Computed values

formula	system	theory	remark	result
vacancy on a W site near the interface of amorphous HfO₂ on monolayer WS₂	3.1 Å into the monolayer WS2 from interface 2, at a site bonded to 6 S, Fermi level at the VBM of monolayer WS2, against bcc W	HSE06+D3(BJ)	one site in one model; the carrier is trapped on other atoms nearby; not converged with the cell's size; a hybrid's energy for a metal is a doubtful reference; not checked against measurements	formation energy (charge +1) 6.94 eV
NH2 adsorbed on GaN(10-10), with one OH on each top Ga and one H on each top N	coverage 1.01 per nm², intact	RPBE-D3//r2SCAN+rVV10	not checked against measurements	adsorption energy (negative if bound) -0.42 eV
the reaction MoOCl4* → MoCl4* + O* on Si-terminated tetragonal MoSi2(112) precovered with 7.3 H per nm²	1.24 nm² cell	r2SCAN+rVV10//rev-vdW-DF2	the same calculation in rev-vdW-DF2 missed its lab check on clean surfaces' barriers; the barrier may be too high, as the path starts above the reactants' lowest state; the surface itself rearranges; the layer rearranges into a higher form than its reference, and a lower one may exist; any barrier to entering the layer is left out	energy of the transition state relative to the gas-phase reactant -1.54 eV
reaction Mo((CH3)3CN)2(N(CH3)2)2* → Mo((CH3)3CN)2(CH3NCH2)(N(CH3)2)* + H* on Mo(321) precovered with 3.0 N(CH3)2 per nm²	surface cell area 1.67 nm²	optB88-vdW//rev-vdW-DF2	the same calculation in rev-vdW-DF2 missed its lab check on clean surfaces' barriers; the program warned about an electronic state; an adsorbed state may be short-lived; further bonds break past the saddle	activation barrier from the adsorbed reactant 1.47 eV